Q: What does RPBE//r2SCAN+rVV10 give for the reaction Zr* + 4 F* + 3 CH4(g) → Zr vacancy + ZrF(CH3)3(g) + 3 HF(g) at a top Zr atom (originally bonded to 6 F) on (100) surface of β-ZrF4 (periodic surface cell, 1.54 nm² in area) (remark: r2SCAN+rVV10 missed its lab check on which materials etch)?
A: The total reaction energy per atom removed is 7.90 eV.

Q: What does rev-vdW-DF2//r2SCAN+rVV10 give for the reaction Hf* + 4 F* + H2(g) → Hf vacancy + HfHF3(g) + HF(g) at a top Hf atom (originally bonded to already come out onto the surface, 6.3 Å from its site, and has 6 F) on fluorinated monoclinic HfO2(-111), with 18.3 F per nm² (in a rebuilt form of the surface, 1.31 nm² cell) (remark: r2SCAN+rVV10 missed its lab check on which materials etch; the surface has many rebuilt forms, and lower ones may exist; the surface is metastable, as it has a lower form)?
A: The total reaction energy per atom removed is 4.33 eV.

Task: estimate the RPBE//r2SCAN+rVV10 result for the reaction Al* + 3 F* + 3 C2H6(g) → Al(C2H5)3(g) + 3 HF(g) at the added Al atom (originally bonded to 5 F) on α-AlF3(01-12) with one added AlF3 unit (1.92 nm² cell) (remark: r2SCAN+rVV10 missed its lab check on which materials etch).
Answer: total reaction energy per atom removed 7.81 eV

Q: What does rev-vdW-DF2//r2SCAN+rVV10 give for the reaction Al* + 3 F* + 3 CH4(g) → Al vacancy + Al(CH3)3(g) + 3 HF(g) at a top Al atom (originally bonded to 3 F and 3 O) on fluorinated α-Al2O3(0001), with 10.2 F per nm² (in a rebuilt form of the surface, 1.37 nm² cell) (remark: r2SCAN+rVV10 missed its lab check on which materials etch; the starting site has a lower form; the surface has many rebuilt forms, and lower ones may exist)?
A: The total reaction energy per atom removed is 9.76 eV.